DFT results

[HSEsol+SOC] monoclinic Bi2 Ca3 Pd4 [No. 12]: calculated band gap = 0.00 eV
[r2SCAN] trigonal Al2 Ir1 [No. 157], Sn-on-Al substitution (13-fold site), 1 out of 36: substitution energy = 1.55 eV
[r2SCAN] La1 Mg2 Sn2 Zn2, (11-20)-cut slab, approximately 9 Å thick, indexed in the ordered unit cell, with In on the outermost Mg sites: work function Φ = 3.83 eV
[HISS] orthorhombic Ru3 V1 [No. 63]: electronic density of states near the Fermi level (within about 0.4 eV) = 0.915 states/eV per atom
[r2SCAN+rVV10] monoclinic Mo1 S6 W1 Zr1 [No. 8], 2D form, 1 layer thick: electron affinity = 5.94 eV
[LDA] tetragonal Ga3 Ni1 Rh2 [No. 123], Zn-on-Ga substitution (14-fold site), 1 out of 12: electronic density of states near the Fermi level (within about 0.4 eV) = 0.444 states/eV per atom
[r2SCAN+D3(BJ)] monoclinic Hf1 Se3 Te3 Zr2 [No. 8], 2D form, 1 layer thick: cleavage energy = 0.34 J/m2
[PBEsol+DMFT] tetragonal Rh2 Sn2 Sr1 [No. 139]: max. long-lived d moment (PM state) = 0.030 μ_B, largest instantaneous d-electron local moment = 1.139 μ_B, mass enhancement m*/m = 1.068
[r2SCAN] alpha-thorium tetrachloride (101), t_film = 11.5 Å: surface energy per unit area = 0.14 J/m2
[PET-OMat-S (machine-learned potential)] tetragonal Mo1 Rh1 Ti3 W1 [No. 139]: Hill-averaged shear modulus GH = 43.95 GPa, Young's modulus (Voigt–Reuss–Hill average) = 121.9 GPa, maximum zone-centre phonon frequency ω_max of the modelled cell = 283.0 cm-1, formation energy referenced to the P4/mmm phases of Ti3Mo2Rh and Ti3W2Rh = 1.397 meV/atom, isotropic Poisson ratio (VRH) = 0.386, aggregate compressional wave velocity VP = 5.038 km/s
[LDA] monoclinic Ga2 In3 N8 Sc3 [No. 8], neutral vacant In site (site 2 of 3), 48-atom supercell (remark: doubtful: the moment doesn't fit the electron count, so bands are partly filled on this k-mesh): M_tot per cell = 1.385 μ_B, largest atomic spin magnetic moment = 0.419 μ_B
[r2SCAN] hexagonal Ge2 Ru1 Sc6 (10-10) [No. 189], t_film = 18.7 Å: surface energy per unit area = 1.27 J/m2
[r2SCAN+D3(BJ)] trigonal Ga7 In1 S3 Se5 [No. 156]: a-axis lattice constant = 3.725 Å, unit cell dimension c = 31.92 Å
[PBEsol] tetragonal Co4 In1 Se8 [No. 119], P-on-Se substitution (3-fold site), 1 out of 16: substitution energy = 0.29 eV
[r2SCAN] AmI2 [P21/c], Br substituting for I (3-fold site), 1 in 16: M_tot per cell = 56 μ_B, largest atomic spin magnetic moment = 6.750 μ_B
[r2SCAN] Ag7Cu2 [R-3], Ni substituting for Cu, 1 in 8: electronic density of states near the Fermi level (within about 0.4 eV) = 0.276 states/eV per atom
[optB88-vdW] Bi2Te3-type indium(III) telluride, Ta-on-In substitution, 7.14% Ta doping: electronic density of states near the Fermi level (within about 0.4 eV) = 0.356 states/eV per atom
[r2SCAN] tetragonal Al3 Co3 Ir4 Pt2 [No. 139] (remark: doubtful: it relaxed to a cell whose proportions differ from the given one's by over 8%): volume per atom = 13.5 Å³/atom
[PBEsol] monoclinic B1 C1 Co1 La1 [No. 9]: formation energy referenced to the Cc phases of LaCoC2 and LaCoB2 = -14.13 meV/atom
[PBEsol] rhombohedral Ga2 In5 P7 [No. 160], Ge-on-Ga substitution (site 2 of 2), 1 out of 6 (remark: doubtful: it relaxed to a cell whose proportions differ from the given one's by over 8%): M_tot per cell = 0.375 μ_B, largest atomic spin magnetic moment = 0.053 μ_B
[TASK] tetragonal Ba1 F5 Y1 [No. 123], Ti-on-Y substitution, 1 out of 4: M_tot per cell = 0.998 μ_B, largest atomic spin magnetic moment = 0.972 μ_B
[PBEsol] monoclinic F2 Mn1 O1 (010) [No. 14], t_film = 9.8 Å: ionization potential = 5.98 eV
[PBEsol] LuNi [Pnma], (010) surface, 8.0 Å film: surface energy per unit area = 1.61 J/m2
[WC] hexagonal Au1 Ge1 Hf4 N2 [No. 187], neutral vacant Au site, 32-atom supercell: electronic density of states near the Fermi level (within about 0.4 eV) = 0.434 states/eV per atom
[PBEsol] trigonal Br6 La1 Na1 Sr1 [No. 143], neutral native Br interstitial, 27-atom supercell: M_tot per cell = 1 μ_B, largest atomic spin magnetic moment = 0.471 μ_B
[HSE06] monoclinic C5 Zr6 (110) [No. 12], t_film = 14.2 Å: electronic density of states near the Fermi level (within about 0.2 eV) = 0.318 states/eV per atom
[HSE06] tetragonal In3 Te1 [No. 123]: mean Fermi velocity ⟨vF⟩ = 10.23 10⁵ m/s
[BEEF-vdW] Hf1 S4 Sb1, P-on-S substitution (next to 2 Hf and 1 Sb) in a sheet, 1 out of 24: work function Φ = 6.20 eV
[r2SCAN] monoclinic Ca1 Cl6 Mn1 [No. 5], 2D form, 2 monolayers: ionization potential = 8.14 eV
[HSE06] tetragonal Co1 Pd1 Ti4 [No. 123]: magnetic moment = 0.12 μB/atom
[PBEsol] orthorhombic Ca1 Mg4 Rh1 [No. 51], neutral Ca-on-Rh antisite defect, 48-atom supercell: electronic density of states near the Fermi level (within about 0.4 eV) = 0.560 states/eV per atom
[r2SCAN] ZnHfN2 [R-3m]: volume per atom = 13.7 Å³/atom